Computed values

crystal; case; method; remark; result
O diffusion in bulk hcp Ti; -; DFT (PBEsol); the same calculation in r2SCAN missed its lab check; Em of interstitial O 2.20 eV
chlorinated α-Al2O3(0001) surface holding 5.1 bridging OH and 5.1 terminal Cl per nm²; "N atom (in C4H13N2Si; bonded to 2 C and Si) of the adsorbed product of the step O-H* + SiH(NMe2)3 → O-SiH(NMe2)2* + HNMe2, surface coverage 0.73 nm⁻²"; PBEsol ΔSCF on r²SCAN+rVV10 geometries; "its lab check passed, but had no case like this; the product may have lower forms"; EB(N 1s) (adsorbate-free surface E_vac = 0, calibrated to one experimental line) 405.39 eV
(Be, Hf)-codoped w-GaN with Be on 4.17% and Hf on 4.17% of cation sites; unstressed, disorder represented by a single Ga44Be2Hf2N48 quasirandom cell; HSE06 hybrid DFT; this method missed its lab check; theoretical bandgap (counting any defect levels) 3.27 eV
Ir(100) surface with a cyclopentadienyl adlayer; simulation cell of 1.19 nm² in the surface plane; RPBE//rev-vdW-DF2; "not checked against measurements; a forced packing, past saturation"; average formation energy per adsorbate at a coverage of 4.2 nm⁻², relative to gas-phase CH4 and H2 6.31 eV
Si vacancy with N in place of C beside it near the interface of nitrided SiO2 on the polar faces of 4H-SiC; 3.2 Å into 4H-SiC from interface 1, Si face (0001) of 4H-SiC against nitrided SiO2; HSE06 hybrid DFT; "one site in one model; shallow levels aren't counted; the defect moves or rebonds away from this site; includes a wider rearrangement of the stack; its rebonding leaves an atom further out short of a bond; a broken-symmetry spin state"; "lowest-formation-energy charge state with the Fermi level at the valence band edge of 4H-SiC 3 e; q(EF = EC), 4H-SiC -3 e"
the reaction CH3CH2CHC* → CH3CHCHC* + H* on Co/Si-terminated CoSi2(110); -; rev-vdW-DF2; this method missed its lab check; reaction barrier measured from the adsorbed reactant 0.90 eV
amorphous oxide of In and Zn in the atomic ratio 2:1; "In atom (bonded to 5 O; 3.91 Å from the defect) at interstitial H (charge -1; as H on metal; nearest metals Zn at 1.7 Å, In at 1.9 Å, Zn at 2.8 Å, Zn at 3.0 Å and Zn at 3.4 Å)"; LAK on r²SCAN geometries; "such values missed their lab check, which had only other elements; a learned potential made the glass; usually not the lowest form at this charge; includes a lasting rearrangement of the glass"; C_Q(¹¹⁵In) 244 MHz
gas-phase proton-transfer reaction SiH2Cl2 + HBr → SiHBrCl2 + H2; -; r²SCAN-D4//ωB97X-D3(BJ); the same calculation in ωB97M-V missed its lab check on activation energies; activation enthalpy at 298 K relative to the separated reactants on the singlet surface 127.6 kJ mol⁻¹